{"compound": "AlH(CH3)2I* dissociating to AlH(CH3)2* + I* on Al/Cu-terminated θ-CuAl2(101)", "method": "harmonic transition-state theory on rev-vdW-DF2", "remark": "this method missed its lab check on barriers; the barrier may be far too high, as the path may not begin at the reactant's lowest pose", "common logarithm of the rate constant of the back reaction in s⁻¹ per site, at 300 °C and unit coverages": 9.1}
{"compound": "hydroxylated wz-ZnO(0001) at a bridging-OH density of 5.6 nm⁻²", "system": "reaction O-H* + O-ZnMe* → (O)2Zn* + CH4 (later ligand exchange; following O-H* + ZnMe2 → O-ZnMe* + CH4; the grafted Zn is bonded to one O and one OH of the surface), 1.08 nm² cell", "method": "r2SCAN+rVV10", "remark": "the polar slab has an unscreened field", "zero-point energy correction to the activation energy [eV]": -0.10}
{"compound": "TaH2F3 + AlH3 → TaH3F2 + AlH2F (gas-phase ligand exchange)", "method": "ωB97X-D3(BJ)", "reacting Ta-F bond length in reactant 1 [Å]": 1.87, "MBO of the reacting Ta–F bond in reactant 1": 1.06, "Hirshfeld partial charge on the Ta atom of the first reactant [e]": 0.84, "length of the reacting Al–H bond in the second reactant [Å]": 1.59, "Al–H Mayer bond order in the second reactant (reacting bond)": 0.95, "charge on the aluminum centre in the second reactant by Hirshfeld partitioning [e]": 0.49}
{"compound": "WPt2", "space_group": "Immm", "method": "r2SCAN + SOC + Boltzmann transport", "remark": "the same calculation in r2SCAN missed its lab check", "electrical resistivity due to phonon scattering at 295 K, current along a [μΩ cm]": 10.3, "ρ_b(295 K), phonon-limited [μΩ cm]": 22.5, "ρ_c(295 K), phonon-limited [μΩ cm]": 51.4, "directionally averaged electron-phonon resistivity at 295 K [μΩ cm]": 18.7}
{"compound": "Ir(acac)3* → Ir(CH3C(O)CC(CH3)O)(acac)2* + H* on NH-modified Ir(211) (NH coverage 5.5 nm⁻²)", "system": "1.82 nm² cell, acac: acetylacetonate", "method": "rev-vdW-DF2", "remark": "the layer rearranges into a higher form than its reference, and a lower one may exist; the search may have missed a lower arrangement of the layer", "breaking C-H bond distance at the TS [Å]": 1.63, "magnitude of the TS imaginary frequency with the slab atoms held fixed [cm^-1]": 769, "net adsorbate charge at the transition state from Bader analysis [e]": -0.40, "zero-point energy correction to the forward activation energy [eV]": -0.20}
{"compound": "regular Ge-Ge bond near the nitrided GeO2/Ge(001) interface", "system": "1.1 Å into the Ge from interface 2, total charge 0, reaction: among the atoms of Ge-Ge + NH3, a step that breaks Ge-N, Ge-Ge and N-H and forms Ge-H, Ge-H, Ge-O and Ge-N", "method": "RPBE", "remark": "one path at one site in one model; an end point may not be fully relaxed; not checked against measurements", "ΔE_FS vs. neutral site + NH3(g) [eV]": 2.17}
{"compound": "bare Al(111)", "system": "band of the Mo-F stretch of F bonded to Al and Mo (the 3rd highest in wavenumber of 3 such; one mode per cell) at the reacting site after the step MoF6 → MoF5* + F*, 1.1 nm² cell", "method": "r2SCAN+rVV10", "remark": "the product may have lower forms", "d_avg of the bonds involved in the stretching mode [Å]": 2.178, "Cartesian harmonic force constant k coupling the two atoms along their bond [eV/Å²]": 4.1}
{"compound": "zinc-blende SiC", "system": "W_Si, net spin 0 μB at charge +2 and 1 μB at charge +1", "method": "HSE06", "trap level E_t − E_v (+/2+) [eV]": 1.10, "trap depth E_c − E_t (+/2+) [eV]": 1.12}